Computed values

r²SCAN run on Sr2CuMnO3S (#129) finished: bulk modulus K = 101 GPa
r²SCAN run on SrMg2Ag3 (#191) finished: Fermi-level density of states = 0.41 per eV per atom
r²SCAN run on SrCu2Sb2 (#12) finished: Cu 3d orbital occupancy per atom = 9.8, normalized first moment of the occupied Cu 3d projected density of states about EF = -3.29 eV, Sb 5s orbital occupancy per atom = 1.7, normalized first moment of the occupied Sb 5s projected density of states about EF = -9.87 eV, Sb 5p orbital occupancy per atom = 4.1, normalized first moment of the occupied Sb 5p projected density of states about EF = -3.35 eV
r²SCAN run on KBa2ReN4 (#4) finished: me* = 1.30 m0